Calculated properties

θ-aluminum oxide, N(O)-F(O) associate, charge +1, spin 1/2, on the O site with 3 Al at a mean 1.83 Å and the O site with 3 Al at a mean 1.79 Å, about C1 symmetry, nucleus: Al with 3 O at 1.75 to 1.79 Å and 1 N at 1.83 Å, 1.83 Å from the atom with the most spin by r²SCAN on HSE06 geometries (remark: the isotropic part lacks core polarization) -> isotropic hyperfine parameter a for ²⁷Al -35.0 MHz, b(²⁷Al) = (A∥ − A_iso)/2 -0.65 MHz
wurtzite aluminum nitride [No. 186], Na(Al), charge -1, spin 1/2, about Cs symmetry, nucleus: Al with 4 N at 1.87 to 1.88 Å, 1.88 Å from the atom with the most spin, mean of 2 alike by PBEsol on HSE06 geometries (remark: the isotropic part lacks core polarization) -> isotropic hyperfine parameter a for ²⁷Al -20.4 MHz, b(²⁷Al) = (A∥ − A_iso)/2 0.66 MHz